Calculations on W substituting for Hf in Hf2CN in R-3m (1 in 14) with AM05 yield a density of states within about 0.4 eV of the Fermi level of 0.212 states/eV per atom. Calculations on B1 hafnium carbide with PBE yield a density of states within about 0.4 eV of the Fermi level of 0.146 states/eV per atom. Calculations on Pd in Fm-3m with PBEsol (remark: doubtful) yield a density of states within about 0.4 eV of the Fermi level of 1.626 states/eV per atom. With r2SCAN, we obtain for substitutional vanadium on the Ta site (next to 8 Ta) in Ta$_2$W in P4/mmm (sublattice concentration 1/16) a density of states within about 0.4 eV of the Fermi level of 0.902 states/eV per atom. With GFN1-xTB (tight binding), we obtain for Pb substituting for Ti (site 2 of 2) in LiTi3S6 in P-3m1 (1 in 9) (remark: doubtful: it relaxed to a cell whose proportions differ from the given one's by over 8%) a density of states within about 0.4 eV of the Fermi level of 0.897 states/eV per atom. Calculations on $\mathrm{O_{N}}$ in tetrairon nitride in Pm-3m (12.5% O substitution) with PBEsol yield a density of states within about 0.4 eV of the Fermi level of 1.068 states/eV per atom, a spin polarisation near the Fermi level of -36.19 %, a net spin moment of the cell of 72.87 μB and a largest spin moment on one atom of 2.917 μB. With LDA, we obtain for a Pd-for-Cu substitution (PdCu) in Al4CoCu2Ir in Cmm2 (substitution level 1/8) a density of states within about 0.4 eV of the Fermi level of 0.114 states/eV per atom. With PBE+D3(BJ), we obtain for neutral $\mathrm{Se_{i}}$ in ordered Zr$_{0.5}$Ti$_{0.5}$Se$_2$ in P2/m (simulation box of 24 atoms) a density of states within about 0.4 eV of the Fermi level of 0.380 states/eV per atom. Calculations on $\mathrm{Al_{W}}$ (site 2 of 2) in W$_2$MoVS$_8$ in Pmm2 (sublattice concentration 1/4) with PBE+D3(BJ) yield a density of states within about 0.4 eV of the Fermi level of 0.333 states/eV per atom, a spin polarisation near the Fermi level of 5.51 %, a net spin moment of the cell of 0.948 μB and a largest spin moment on one atom of 0.315 μB. Calculations on $\mathrm{O_{N}}$ in Zr$_2$AlN MAX phase (25% O substitution) with LDA yield a density of states within about 0.4 eV of the Fermi level of 0.428 states/eV per atom. Calculations on $\mathrm{O_{N}}$ in TaNbCN in P3m1 (biaxial ε$_∥$ = -0.5% on (0001), 11.1% O) with r2SCAN yield a density of states within about 0.4 eV of the Fermi level of 0.369 states/eV per atom. With r2SCAN, we obtain for $\mathrm{Sc_{Zr}}$ in ZrReSi in P31m (sublattice concentration 1/9) a density of states within about 0.4 eV of the Fermi level of 0.314 states/eV per atom. With GFN1-xTB (tight binding), we obtain for Si$_4$C in Cm a density of states within about 0.4 eV of the Fermi level of 0.089 states/eV per atom. Calculations on PtPdSi$_2$ in P2$_1$/m with PBEsol yield a density of states within about 0.4 eV of the Fermi level of 0.262 states/eV per atom. With PBE, we obtain for ScTaGa$_2$As$_2$ in F222 a density of states within about 0.4 eV of the Fermi level of 0.427 states/eV per atom. Calculations on MoW$_5$C$_3$Si$_3$ in P31m with SCAN yield a density of states within about 0.4 eV of the Fermi level of 0.375 states/eV per atom. With PBEsol, we obtain for $\mathrm{Cl_{C}}$ in Ti$_4$C$_3$N in Pm-3m (sublattice concentration 1/12) a density of states within about 0.4 eV of the Fermi level of 0.276 states/eV per atom. Calculations on Se substituting for S (5-fold site) in Ba2CuHgS4 in P4/mmm (1 in 16) with r2SCAN (remark: doubtful) yield a density of states within about 0.4 eV of the Fermi level of 0.115 states/eV per atom. Calculations on PtAlGa in F-43m with LDA (remark: doubtful) yield a density of states within about 0.4 eV of the Fermi level of 0.335 states/eV per atom. With r2SCAN, we obtain for neutral $\mathrm{H_{i}}$ in LaSb$_2$As$_3$ in P-6m2 (simulation box of 24 atoms) a density of states within about 0.4 eV of the Fermi level of 0.313 states/eV per atom. With PBE, we obtain for Ge substituting for Si in CaMnSi in P4/nmm (1 in 8) a density of states within about 0.4 eV of the Fermi level of 0.719 states/eV per atom, a spin polarisation near the Fermi level of -19.16 %, a net spin moment of the cell of 15.53 μB and a largest spin moment on one atom of 2.161 μB. Calculations on RhPt in P4/mmm with LDA yield a density of states within about 0.4 eV of the Fermi level of 1.566 states/eV per atom, a Drude plasma energy (mean over directions) of 9.192 eV, a Drude plasma energy (in the basal plane) of 9.047 eV, a Drude plasma energy (along c) of 9.474 eV, a resistivity times mean free path, ρλ (mean over directions) of 3.213 10⁻¹⁶ Ω m² and a resistivity times mean free path, ρλ (in the basal plane) of 3.289 10⁻¹⁶ Ω m². Calculations on neutral $\mathrm{Nb_{Ti}}$ in TiNbAl$_6$ in Cmmm (simulation box of 48 atoms) with PBEsol yield a density of states within about 0.4 eV of the Fermi level of 0.310 states/eV per atom. With PBE, we obtain for Si$_2$GeC in Pm a density of states within about 0.4 eV of the Fermi level of 0.086 states/eV per atom and an energy of mixing from SiGe and SiC in the Pm structure of 40.92 meV/atom.